Relaxed structures from a DFT study of the aqueous cleavage of the Ge-O bond of Ge(OH)3-OGe(OH)3 (a cluster model of GeO2) by OH⁻; 4 further explicit waters

They can include metastable forms and fragments. Learned potentials proposed many of the starting structures.

The reactants' complex (2 Ge, 15 H and 12 O atoms, charge -1, singlet), relaxed in B3LYP-D4 in a continuum of water:
29
pbc="F F F"
O 0.544 1.979 -1.565
Ge 1.107 0.369 -1.815
O 2.63 0.213 -2.752
O 0.047 -0.695 -2.776
O 1.42 -0.488 -0.256
Ge 0.983 -0.097 1.416
O 1.407 -1.46 2.452
O -0.78 0.16 1.569
O 1.916 1.26 2.058
O -1.737 1.784 -0.35
O 1.744 3.311 0.335
O -2.101 -2.083 0.776
O -0.01 -3.646 1.665
O -2.44 -0.606 -1.612
H 1.313 2.813 -0.436
H 3.318 0.811 -2.421
H -0.87 -0.708 -2.394
H 0.928 -2.288 2.177
H -1.142 0.827 0.921
H 1.887 2.051 1.447
H -2.15 2.643 -0.182
H -2.343 0.284 -1.206
H 2.61 3.593 0.006
H -2.921 -2.223 1.275
H -1.694 -1.262 1.156
H -0.802 -3.187 1.295
H 0.399 -4.095 0.909
H -0.866 1.956 -0.848
H -2.396 -1.216 -0.844

The products' complex (2 Ge, 15 H and 12 O atoms, charge -1, singlet), relaxed in B3LYP-D4 in a continuum of water:
29
pbc="F F F"
O -0.038 -0.527 -2.161
Ge 1.14 0.613 -1.403
O 1.207 2.014 -2.514
O 2.777 -0.078 -1.595
O 0.709 0.997 0.23
Ge -2.717 0.11 0.31
O -3.087 1.757 0.845
O -2.634 0.004 -1.463
O -4.126 -0.804 0.889
O -0.775 3.149 0.603
O 2.664 -2.113 0.307
O -0.009 -2.621 -0.381
O -1.234 -0.522 1.054
O 2.257 -0.108 2.073
H -0.027 -1.376 -1.647
H 0.527 2.674 -2.305
H 2.88 -0.852 -0.993
H -2.274 2.331 0.786
H -1.703 -0.153 -1.77
H -4.162 -1.704 0.527
H -0.479 3.56 1.428
H 2.586 -1.478 1.068
H 3.349 -2.752 0.553
H -0.492 -2.017 0.224
H 0.932 -2.55 -0.102
H -0.162 2.362 0.464
H -0.449 0.062 0.765
H 1.666 -0.337 2.807
H 1.672 0.357 1.401

An intermediate (2 Ge, 15 H and 12 O atoms, charge -1, singlet), relaxed in B3LYP-D4 in a continuum of water:
29
pbc="F F F"
O -0.051 -0.951 2.346
Ge -1.246 -0.164 1.277
O -2.052 1.104 2.214
O -2.578 -1.288 0.915
O -0.535 0.398 -0.231
Ge 1.182 1.108 -0.657
O 1.341 1.74 1.049
O 0.407 2.074 -1.987
O 1.744 -0.595 -1.031
O 2.862 1.854 -1.045
O -1.405 -3.213 -0.683
O -0.577 3.381 1.997
O 1.071 -2.681 0.51
O -1.375 -1.019 -2.407
H 0.439 -1.639 1.835
H -1.577 1.973 2.158
H -2.243 -2.053 0.382
H 2.212 2.156 1.156
H -0.541 1.87 -2.014
H 2.682 -0.572 -1.279
H 3.036 1.843 -1.998
H -0.508 -3.149 -0.283
H -1.389 -2.548 -1.411
H -0.884 3.956 1.28
H 0.169 2.856 1.607
H 1.818 -3.287 0.623
H 1.394 -1.946 -0.08
H -1.11 -0.459 -1.632
H -2.283 -0.75 -2.61
